An O atom (bonded to 1 Ga at 1.88 Å, 1 Zn at 1.91 Å, 1 Cu at 2.09 Å and 1 In at 2.27 Å; bonded to the added Cu; 3.4 Å into the amorphous InGaZnO4 from the interface) at Cu on Ga's site with added H (charge 0; spin moment 1 μB; 1.6 Å into the amorphous InGaZnO4 from the interface) in a stack of amorphous Al₂O₃ film on amorphous InGaZnO₄ was studied in PBEsol ΔSCF on HSE06 geometries (remark: atoms' shifts narrowly missed their lab check; one small model of the interface), where its initial-state term of the O 1s XPS chemical shift, measured from the mean peak position within the amorphous InGaZnO₄ layer of the model without the defect equals -0.30 eV and its final-state relaxation component of the oxygen 1s photoemission shift from the average line inside the amorphous InGaZnO₄ before the defect is introduced equals 0.03 eV.

Within r2SCAN ΔSCF on r2SCAN+rVV10 geometries, an O atom (bonded to Ru, and to Hf of the surface) of intact adsorbed RuO4 on fluorinated monoclinic HfO2(-111), with 18.3 F per nm² (coverage 0.76 per nm²) (remark: not checked against measurements; the surface is metastable, as it has a lower form; a bond of the surface opens) is found to have an O 1s XPS shift due to initial-state effects, relative to Ru-bound O in RuO₄ vapor of 1.01 eV.

Within r2SCAN ΔSCF on r2SCAN+rVV10 geometries, an O atom (bonded to C and Hf; one of 2 alike) of intact adsorbed Hf(OMe)4 on O-covered Mo(110) (0.50 ML, threefold sites, 2×1) (at a coverage of 0.89/nm²) (remark: not checked against measurements) is found to have an initial-state part of the O 1s shift (relative to O bonded to C and Hf in gaseous Hf(OMe)4, after adding the adsorbate-free surface's work function) of 1.09 eV.

An O atom (bonded to C, and to Al of the surface) of intact adsorbed acetone on amorphous Al₂O₃ with a surface OH density of 7.2 nm⁻² (at a coverage of 0.90/nm²) was studied in r2SCAN ΔSCF on r2SCAN+rVV10 geometries (remark: one small patch, and a learned potential made the glass; the surface is metastable, as it has a lower form), where its initial-state contribution to the O 1s core-level shift relative to the substrate peak equals 2.24 eV.

Within r2SCAN ΔSCF on r2SCAN+rVV10 geometries, a surface O atom (bonded to Si, and to O of the adsorbate; 1.8 Å below the adsorbate-free surface's top heavy atom) beside adsorbed atomic O on α-quartz SiO2(0001) with 9.7 geminal silanols per nm² (coverage 0.70 per nm²) (remark: its lab check passed, but had no case like this; at best metastable, as a reacted form is lower; a bond of the surface opens) is found to have an initial-state contribution to the O 1s core-level shift relative to the substrate peak of 1.36 eV.

An O atom (bonded to Ru, and to Zn of the surface) of intact adsorbed RuO4 on bare amorphous InGaZnO4 (coverage 0.86 per nm²) was studied in r2SCAN ΔSCF on r2SCAN+rVV10 geometries (remark: not checked against measurements; one small patch, and a learned potential made the glass), where its O 1s XPS shift due to initial-state effects, relative to Ru-bound O in RuO₄ vapor equals 0.06 eV.

Within r2SCAN ΔSCF on r2SCAN+rVV10 geometries, a surface O atom (bonded to O and 3 Zr; 2.5 Å below the adsorbate-free surface's top heavy atom; O-O 1.48 Å, O-Zr 2.20 to 2.68 Å) beside reacted F2 (split into 2 × F (on Zr)) on bare (-111) surface of monoclinic ZrO₂ (at a coverage of 0.75/nm²) (remark: its lab check passed, but had no case like this; other products may be lower) is found to have an initial-state contribution to the O 1s core-level shift relative to the substrate peak of 1.93 eV.

Within PBEsol ΔSCF on HSE06 geometries, an O atom (bonded to 2 Si at 1.62 to 1.66 Å with an angle of 142°; 3.3 Å from the defect's centre; 0.9 Å into the amorphous SiO2 from the interface) at a Si dangling bond (backed by three Si, a centre of the Pb family) (charge 0; spin moment 1 μB; 0.8 Å into the Si from the interface) in a stack of Si(110)–SiO₂ interface (remark: atoms' shifts narrowly missed their lab check; one small model of the interface) is found to have an initial-state term of the O 1s XPS chemical shift, measured from the mean peak position within the amorphous SiO₂ layer of the model without the defect of 0.09 eV and a final-state relaxation component of the oxygen 1s photoemission shift from the average line inside the amorphous SiO₂ before the defect is introduced of -1.01 eV.

An O atom (bonded to 3 Hf at 2.02 to 2.11 Å; 2.0 Å from the defect's centre; 3.4 Å into the amorphous HfO2 from the interface) at an O vacancy (charge +1; spin moment 1 μB; 2.7 Å into the amorphous HfO2 from the interface) in a stack of amorphous HfO₂ film on amorphous SiO₂ was studied in PBEsol ΔSCF on HSE06 geometries (remark: atoms' shifts narrowly missed their lab check; one small model of the interface; includes a wider rearrangement of the stack), where its initial-state part of the defect-induced O 1s BE shift (same atom, with vs. without the defect) equals 0.61 eV and its final-state (screening) contribution to the O 1s binding energy shift relative to the same atom in the defect-free structure equals -0.12 eV.

An O atom (bonded to 2 Si at 1.64 to 1.65 Å with an angle of 152°; 1.6 Å from the defect's centre; 0.1 Å into the Si from the Si/SiO2 interface at the channel's lower face) at a Si dangling bond (backed by two Si and one O) (charge 0; spin moment 1 μB; 0.6 Å into the Si from the Si/SiO2 interface at the channel's lower face) in a stack of HfO2/SiO2 on Si(001) (model 2) was studied in PBEsol ΔSCF on HSE06 geometries (remark: atoms' shifts narrowly missed their lab check; one small model of the interface; includes this model's interface dipole), where its initial-state part of the O 1s shift (relative to the mean line inside the amorphous SiO2 on the channel's upper face without the defect) equals -0.26 eV and its final-state (screening) part of the O 1s shift (relative to the mean line inside the amorphous SiO2 on the channel's upper face without the defect) equals -1.17 eV.

An O atom (bonded to H and C; donating an H bond to O) of intact adsorbed acetylacetone (enol) on bare β-Si₃N₄ (0001) surface (at a coverage of 0.67/nm²) was studied in r2SCAN ΔSCF on r2SCAN+rVV10 geometries (remark: not checked against measurements; the surface is metastable, as it has a lower form; at best metastable, as a reacted form is lower), where its initial-state part of the O 1s shift (relative to O bonded to H and C in gaseous Hacac) equals 2.47 eV.

The O-O pair (Oᵢ–Oᵢ) in monoclinic gallium sesquioxide (charge +2, on the O site with 3 Ga at 1.84 to 1.94 Å, atom: O with 2 O at 1.42 to 1.44 Å and 1 Ga at 2.15 Å, part of the defect) was studied in r2SCAN ΔSCF (remark: such values missed their lab check), where its initial-state term of ΔE_B(O 1s) (reference: mean over O sites in the perfect lattice) equals 6.03 eV.